hybrid DFT (HSE06) run on V_O + 2 Cl near the a-HfO2/a-In2O3 interface, 0.6 Å into the amorphous In2O3 from interface 1 (remark: one site in one model; includes a wider rearrangement of the stack; not checked against measurements) finished: E_b relative to 2 free Cl atoms (positive if bound), at fixed charge q = +1 = 3.04 eV, E_b relative to 2 free Cl atoms (positive if bound), at fixed charge q = 0 = 3.89 eV